Calculated properties

monoclinic HfO2 (P21/c), Sn on Hf's site next to Y on Hf's site, charge 0, spin 1/2, about C1 symmetry, nucleus: Hf with 7 O at 2.00 to 2.32 Å, 2.16 Å from the atom with the most spin / HSE06 (remark: the isotropic part lacks core polarization) / ¹⁷⁷Hf HFC principal value Aii (lowest in magnitude) -22.6 MHz / ¹⁷⁷Hf principal hyperfine coupling constant (middle by magnitude) -25.0 MHz / principal component of A(¹⁷⁷Hf) with the largest absolute value -26.5 MHz